Simulation summary

Within GGA-PBE, hexagonal Pd₆SiGe₂ (P6̄) is found to have a ΔH_f of -0.58 eV/atom.
rhombohedral Si₂GeSn (R3m) was studied in GFN1-xTB (tight binding), where its atomic volume equals 24.6 Å³ per atom.